Computed values

Boltzmann equation in r2SCAN+D4 gives PtSeS [P3m1] an off-diagonal share of the lattice thermal conductivity at 300 K from r2SCAN Boltzmann transport of 0.09 %, a κl,avg (300 K, phonon BTE, r2SCAN) of 58.35 W/m-K, an average frequency-normalised phonon broadening at 300 K from r2SCAN including dispersion interactions of 0.3 %, a κ_lat along the lowest-conductivity axis (T = 300 K, BTE, r²SCAN) of 3.47 W/m-K and a lattice thermal conductivity anisotropy κ_max/κ_min at 300 K (dispersion-corrected r2SCAN) of 24.7.
Boltzmann equation in r2SCAN+rVV10 predicts that ZnCu2SiTe2Se2 [Fmm2] has an off-diagonal share of the lattice thermal conductivity at 300 K from r2SCAN Boltzmann transport of 1.65 %, a ratio of largest to smallest principal lattice thermal conductivity at 300 K from the phonon Boltzmann equation at the r²SCAN level of 1.22, a κ_lat along the lowest-conductivity axis (T = 300 K, BTE, r²SCAN) of 5.38 W/m-K, a mean phonon Γ/ω at 300 K (r2SCAN BTE) of 1.76 % and a κl,avg (300 K, phonon BTE, r2SCAN) of 5.89 W/m-K.